DFT results

* BaLi2O2 (010) (Pnma, No. 62): DFT-r2SCAN specific surface energy 0.72 J/m^2
* Pd deposited on Pd(100) at 445 K at a rate of 0.01 ML/s: PBE hop and exchange barriers with kinetic Monte Carlo atoms exchanged into the seed 0.0 %
* AlPtCaSi2 (110) (I4mm, No. 107): DFT-r2SCAN vacuum work function 4.21 eV
* Y2O2Te (I4/mmm), (105) surface: r²SCAN+rVV10 specific surface energy 1.01 J/m^2
* half-Heusler BiPdLu (110) (F-43m, No. 216): r²SCAN+rVV10 vacuum work function 3.80 eV
* Si–O–Si(NH) dimer capped with chlorine on the left and fluorine on the right, at a strain of −1%: VASP (PBE, half hole) O 1s chemical shift -0.75 eV, left-atom Si 2p BE shift 1.77 eV
* GaN with 15% AlN, doped with 10^15.3 cm⁻³ Mg, grown at 1250 °C with anion share 0.9 and 10^−2 bar of hydrogen, annealed at 800 °C: VASP (PBEsol) (remark: hydrogen from H2 or its compound with the anion, whichever gives it the lower chemical potential) acceptor level above the valence band maximum 0.223 eV
* CsTaN2 (I-42d), (112) surface: r²SCAN+rVV10 (remark: may be polar) specific surface energy 1.77 J/m^2